Calculated properties

r2SCAN predicts that a palladium substitutional on copper (Pd_Cu) (6-fold site) in SrPtCu4 [P-6m2] (1 in 24) has a substitution energy E_sub of -0.6 eV.

SevenNet-l3i5 (machine-learned potential) predicts that In5Sn [R32] (remark: doubtful: it relaxed to a cell whose proportions differ from the given one's by over 8%; without LO-TO splitting) has a highest phonon wavenumber at q = 0 (without LO–TO splitting) of 72 cm^-1.

HSE06 gives ScNiAl [P-62m] (remark: doubtful: it includes the strain energy of another functional's geometry) a formation energy from the elements of -0.7 eV atom⁻¹.

r2SCAN gives Cd substituting for Li in LiCl [F-43m] (1 in 27) a substitution energy E_sub of 3.8 eV.

r2SCAN gives neutral antisite platinum on the tantalum sublattice (Pt_Ta) in TaMnPt2 [P4/mmm] (32-atom cell) a density of states within about 0.4 eV of the Fermi energy of 0.395 states/eV per atom, a DOS spin polarization near EF of -52.50 %, a total spin moment per cell of 20.43 Bohr magnetons and a largest atomic spin magnetic moment of 3.564 Bohr magnetons.

HSE06 predicts that RhAgP2O8 [C2/m] has a calculated E_gap of 0.0 eV.

MEAM (force field) gives CrCo4(110) surface [I4/m] (7.7 Å film) a specific surface energy of 2.0 J/m^2.

HSE06 gives the (001) surface of scheelite-type CsTcO4 [I41/a] (13.9 Å film) a calculated E_gap of 5.3 eV.